{"formula": "InGaZnO₄ in a low-density amorphous state at 5.53 g/cm³", "case": "O atom (bonded to 3 In and 1 Zn; 2.78 Å from the defect) at interstitial H (charge +1; as a hydroxyl; nearest metals In at 2.6 Å, Zn at 2.7 Å, In at 2.8 Å, Ga at 3.0 Å and In at 3.1 Å)", "xc": "DFT (r2SCAN)", "remark": "not checked against measurements; a learned potential made the glass; without the cell's charged background, about 0.2 eV higher per unit of positive charge; with the core hole its sign may differ", "initial-state O 1s core-level binding energy shift relative to the O average in the defect-free film [eV]": 0.42, "initial-state O 1s core-level binding energy shift relative to the same atom in the defect-free structure [eV]": 0.23}